First-principles data

HSE06 on r²SCAN geometries predicts that a Zn atom (bonded to 4 O; 3.76 Å from the defect) at an O vacancy holding one H (charge -1; as H on metal; the missing O was bonded to 1 In and 3 Zn; nearest metals Zn at 1.8 Å, Zn at 2.0 Å, Zn at 2.2 Å, In at 2.7 Å and Zn at 3.0 Å) in a-InZnO (In:Zn = 1:5) (remark: such values missed their lab check; a learned potential made the glass; it may ionize in a larger cell; metals trap two of the electrons, and in HSE06 such forms are almost never as stable as charge +1; includes a lasting rearrangement of the glass) has a ⁶⁷Zn NMR quadrupolar coupling parameter C_Q of 25.0 MHz.
r²SCAN predicts that a Zn atom (bonded to 3 O; 3.72 Å from the defect) at an O vacancy (charge +2; the missing O was bonded to 1 Ga and 2 Zn; nearest metals Ga at 2.3 Å, Zn at 2.4 Å, Zn at 2.9 Å, Ga at 2.9 Å and Ga at 3.1 Å) in a-GaZnO (Ga:Zn = 1:1) (remark: such values missed their lab check; a learned potential made the glass) has a ⁶⁷Zn NMR quadrupolar coupling parameter C_Q of 47.5 MHz and an asymmetry parameter of the nuclear quadrupole interaction of 0.60.
r²SCAN predicts that a Zn atom (bonded to 4 O; 3.94 Å from the defect) at interstitial H (charge -1; as H on metal; nearest metals Zn at 1.7 Å, Zn at 1.8 Å, Zn at 1.9 Å, Zn at 2.6 Å and Zn at 3.3 Å) in a-GaZnO (Ga:Zn = 1:2) (remark: such values missed their lab check; a learned potential made the glass; usually not the lowest form at this charge) has a ⁶⁷Zn NMR quadrupolar coupling parameter C_Q of 26.5 MHz and an asymmetry parameter of the nuclear quadrupole interaction of 0.15.
r²SCAN with semicore states gives a Zn atom (bonded to 5 O at 1.92 to 2.33 Å) in amorphous In-Ga-Zn oxide (In:Ga:Zn = 1:3:6) (defect-free, quenched sample 6) (remark: such values missed their lab check; a learned potential made the glass) a ⁶⁷Zn NMR quadrupolar coupling parameter C_Q of -18.5 MHz.
LAK on r²SCAN geometries gives a Zn atom (bonded to 4 O; 3.66 Å from the defect) at an O vacancy (charge +2; the missing O was bonded to 2 In and 1 Ga; nearest metals In at 1.7 Å, Ga at 2.1 Å, In at 2.5 Å, Ga at 2.8 Å and Zn at 3.0 Å) in a-InGaZnO (In:Ga:Zn = 2:3:1) (remark: such values missed their lab check; a learned potential made the glass; includes a lasting rearrangement of the glass) a ⁶⁷Zn NMR quadrupolar coupling parameter C_Q of 7.8 MHz.
r²SCAN gives a Zn atom (bonded to 5 O; 3.92 Å from the defect) at an O vacancy holding one H (charge +1; as H on metal; the missing O was bonded to 1 In, 2 Ga and 1 Zn; nearest metals Ga at 1.9 Å, In at 2.4 Å, Zn at 2.5 Å, Ga at 2.6 Å and Ga at 3.5 Å) in a-InGaZnO (In:Ga:Zn = 3:2:1) (remark: such values missed their lab check; a learned potential made the glass; the sign means little, as η is near 1) a ⁶⁷Zn NMR quadrupolar coupling parameter C_Q of 10.5 MHz and an asymmetry parameter of the nuclear quadrupole interaction of 0.96.
r²SCAN with semicore states predicts that a Zn atom (bonded to 4 O at 1.93 to 1.98 Å) (the higher in coupling of 2 such) in a-InGaZnO (In:Ga:Zn = 1:2:1) (defect-free, quenched sample 7) (remark: such values missed their lab check; a learned potential made the glass) has a ⁶⁷Zn NMR quadrupolar coupling parameter C_Q of 10.4 MHz.
LAK on r²SCAN geometries gives a Zn atom (bonded to 4 O; 3.19 Å from the defect) at interstitial H (charge -1; as H on metal; nearest metals Zn at 1.8 Å, In at 2.0 Å, Zn at 2.8 Å, Zn at 3.0 Å and In at 3.0 Å) in a-InZnO (In:Zn = 1:2) (remark: such values missed their lab check; a learned potential made the glass; usually not the lowest form at this charge) a ⁶⁷Zn NMR quadrupolar coupling parameter C_Q of 18.9 MHz.
LAK on r²SCAN geometries predicts that a Zn atom (bonded to 5 O; 3.79 Å from the defect) at an O vacancy holding one H (charge -1; as H on metal; the missing O was bonded to 3 Ga; nearest metals Ga at 1.6 Å, Ga at 1.7 Å, Ga at 2.1 Å, Ga at 3.2 Å and Ga at 3.6 Å) in amorphous Ga-Zn oxide (Ga:Zn = 5:1) (remark: such values missed their lab check; a learned potential made the glass; metals trap two of the electrons) has a ⁶⁷Zn NMR quadrupolar coupling parameter C_Q of -10.1 MHz.
LAK on r²SCAN geometries predicts that a Zn atom (bonded to 5 O at 2.02 to 2.35 Å) in amorphous In-Ga-Zn oxide (In:Ga:Zn = 5:1:6) (defect-free, quenched sample 5) (remark: such values missed their lab check; a learned potential made the glass; the sign means little, as η is near 1) has a ⁶⁷Zn NMR quadrupolar coupling parameter C_Q of -14.2 MHz.
r²SCAN with semicore states gives a Zn atom (bonded to 4 O at 1.91 to 2.07 Å) in a-InZnO (In:Zn = 1:3) (defect-free, quenched sample 5) (remark: such values missed their lab check; a learned potential made the glass; the sign means little, as η is near 1) a ⁶⁷Zn NMR quadrupolar coupling parameter C_Q of 13.2 MHz.
HSE06 on r²SCAN geometries gives a Zn atom (bonded to 5 O; to 4 O without the defect; 2.84 Å from the defect) at interstitial H (charge -1; as a hydroxyl; nearest metals Zn at 2.4 Å, In at 2.5 Å, Zn at 2.8 Å, Zn at 2.8 Å and Zn at 2.9 Å) in a-InZnO (In:Zn = 2:1) (remark: such values missed their lab check; a learned potential made the glass; it may ionize in a larger cell; metals trap two of the electrons, and in HSE06 such forms are almost never as stable as charge +1; includes a lasting rearrangement of the glass) a ⁶⁷Zn NMR quadrupolar coupling parameter C_Q of -9.8 MHz.
HSE06 on r²SCAN geometries predicts that a Zn atom (bonded to 4 O; 3.17 Å from the defect) at interstitial H (charge -1; as a hydroxyl; nearest metals Zn at 2.6 Å, Zn at 2.7 Å, In at 2.7 Å, Ga at 3.0 Å and Zn at 3.2 Å) in a-InGaZnO (In:Ga:Zn = 2:1:2) (remark: such values missed their lab check; a learned potential made the glass; it may ionize in a larger cell; metals trap two of the electrons, and in HSE06 such forms are almost never as stable as charge +1; includes a lasting rearrangement of the glass) has a ⁶⁷Zn NMR quadrupolar coupling parameter C_Q of 21.3 MHz.
LAK on r²SCAN geometries predicts that a Zn atom (bonded to 4 O; 3.72 Å from the defect) at interstitial H (charge -1; as H on metal; nearest metals Zn at 1.7 Å, In at 2.0 Å, Zn at 2.8 Å, In at 3.3 Å and Zn at 3.4 Å) in amorphous In-Ga-Zn oxide (In:Ga:Zn = 1:1:4) (remark: such values missed their lab check; a learned potential made the glass; usually not the lowest form at this charge) has a ⁶⁷Zn NMR quadrupolar coupling parameter C_Q of 48.1 MHz.
HSE06 on r²SCAN geometries gives a Zn atom (bonded to 4 O; 3.41 Å from the defect) at an O vacancy (charge +2; the missing O was bonded to 2 In, 1 Ga and 1 Zn; nearest metals In at 1.9 Å, Ga at 2.0 Å, In at 2.6 Å, In at 2.9 Å and Zn at 3.2 Å) in a-InGaZnO (In:Ga:Zn = 3:1:2) (remark: such values missed their lab check; a learned potential made the glass; includes a lasting rearrangement of the glass) a ⁶⁷Zn NMR quadrupolar coupling parameter C_Q of -25.1 MHz.
LAK on r²SCAN geometries predicts that a Zn atom (bonded to 4 O; 3.11 Å from the defect) at an O vacancy with one H 3.9 Å away (charge -1; as H on metal; the missing O was bonded to 2 Ga and 1 Zn; the metals nearest to the vacant site are Zn at 1.2 Å, Ga at 1.8 Å, Ga at 2.2 Å, Zn at 3.1 Å and Zn at 3.6 Å) in amorphous In-Ga-Zn oxide (In:Ga:Zn = 1:3:2) (remark: such values missed their lab check; a learned potential made the glass; metals trap two of the electrons, and in HSE06 such forms are almost never as stable as charge +1; includes a lasting rearrangement of the glass) has a ⁶⁷Zn NMR quadrupolar coupling parameter C_Q of 28.2 MHz.
LAK on r²SCAN geometries gives a Zn atom (bonded to 4 O at 1.97 to 2.05 Å) in amorphous In-Ga-Zn oxide (In:Ga:Zn = 2:1:3) (defect-free, quenched sample 5) (remark: such values missed their lab check; a learned potential made the glass) a ⁶⁷Zn NMR quadrupolar coupling parameter C_Q of -10.8 MHz.
r²SCAN gives a Zn atom (bonded to 4 O; 3.30 Å from the defect) at an O vacancy with one H 2.3 Å away (charge -1; as H on metal; the missing O was bonded to 2 In and 2 Zn; the metals nearest to the vacant site are Zn at 1.6 Å, In at 1.8 Å, Zn at 1.9 Å, In at 2.3 Å and Ga at 3.4 Å) in amorphous InGaZnO4 (cooled at 270 K/ps) (remark: such values missed their lab check; a learned potential made the glass; it may ionize in a larger cell; metals trap two of the electrons, and in HSE06 such forms are almost never as stable as charge +1) a ⁶⁷Zn NMR quadrupolar coupling parameter C_Q of 23.7 MHz and an asymmetry parameter of the nuclear quadrupole interaction of 0.20.
LAK on r²SCAN geometries gives a Zn atom (bonded to 4 O and 1 H; to 4 O without the defect; 1.75 Å from the defect) at interstitial H (charge -1; as H on metal; nearest metals Ga at 1.7 Å, Zn at 1.8 Å, Ga at 2.2 Å, Zn at 3.0 Å and Ga at 3.1 Å) in a-GaZnO (Ga:Zn = 2:1) (remark: such values missed their lab check; a learned potential made the glass; usually not the lowest form at this charge) a ⁶⁷Zn NMR quadrupolar coupling parameter C_Q of -9.4 MHz.
LAK on r²SCAN geometries gives a Zn atom (bonded to 4 O; 3.87 Å from the defect) at an O vacancy (charge +2; the missing O was bonded to 1 In, 1 Ga and 1 Zn; nearest metals Ga at 1.8 Å, Zn at 2.1 Å, In at 2.4 Å, Zn at 3.3 Å and In at 3.4 Å) in a-InGaZnO (In:Ga:Zn = 5:1:3) (remark: such values missed their lab check; a learned potential made the glass) a ⁶⁷Zn NMR quadrupolar coupling parameter C_Q of -18.5 MHz.
LAK on r²SCAN geometries predicts that a Zn atom (bonded to 4 O at 1.94 to 2.06 Å) in a-GaZnO (Ga:Zn = 1:5) (defect-free, quenched sample 7) (remark: such values missed their lab check; a learned potential made the glass) has a ⁶⁷Zn NMR quadrupolar coupling parameter C_Q of -15.3 MHz.
HSE06 on r²SCAN geometries predicts that a Zn atom (bonded to 4 O; 2.52 Å from the defect) at interstitial H (charge -1; as a hydroxyl; nearest metals Zn at 2.5 Å, In at 2.6 Å, In at 2.9 Å, In at 2.9 Å and In at 3.0 Å) in a-InZnO (In:Zn = 5:1) (remark: such values missed their lab check; a learned potential made the glass; it may ionize in a larger cell; metals trap two of the electrons, and in HSE06 such forms are almost never as stable as charge +1) has a ⁶⁷Zn NMR quadrupolar coupling parameter C_Q of 41.7 MHz.
r²SCAN with semicore states predicts that a Zn atom (bonded to 4 O at 1.94 to 2.03 Å) in amorphous In-Ga-Zn oxide (In:Ga:Zn = 1:4:1) (defect-free, quenched sample 6) (remark: such values missed their lab check; a learned potential made the glass) has a ⁶⁷Zn NMR quadrupolar coupling parameter C_Q of -18.2 MHz.